With r2SCAN meta-GGA, we obtain for Th$_3$VN$_6$ (Cmc2$_1$, no. 36) a formation energy per atom of -1.61 eV atom⁻¹.
With r2SCAN meta-GGA, we obtain for Ba2Ni3Al9 (C2/c) a formation energy per atom of -0.28 eV atom⁻¹.
Calculations on Sc4Hf4Zr (C2/m) with r2SCAN meta-GGA yield a formation energy per atom of 0.04 eV atom⁻¹.
Calculations on NaPb$_2$NpBr$_8$ (P2/m, no. 10) with r2SCAN+rVV10 yield a formation energy per atom of -1.42 eV atom⁻¹.
With r2SCAN meta-GGA, we obtain for bismuth oxyfluoride (BiOF) (Pbcm, no. 57) a formation energy per atom of -1.95 eV atom⁻¹.
Calculations on ScZnSi (P6$_3$/mmc, no. 194) with r2SCAN meta-GGA yield a formation energy per atom of -0.57 eV atom⁻¹.
With r2SCAN+U, we obtain for Na$_3$MnRh$_3$O$_8$ (R$\bar{3}$m, no. 166) a formation energy per atom of -1.52 eV atom⁻¹.
With r2SCAN meta-GGA, we obtain for Fe$_6$BP (C2, no. 5) a formation energy per atom of -0.20 eV atom⁻¹.